Calculations on the V_{O}-Mg_{Zr} associate in monoclinic zirconia (charge +1, spin 1/2, on the O site with 3 Zr at a mean 2.09 Å, about C1 symmetry, nucleus: Zr with 7 O at 2.04 to 2.28 Å, 4.64 Å from the atom with the most spin) with HSE06 (remark: this charge is never the stable one; the isotropic part lacks core polarization) yield an axial ⁹¹Zr hyperfine coupling b (A∥ = a + 2b) of -1.04 MHz.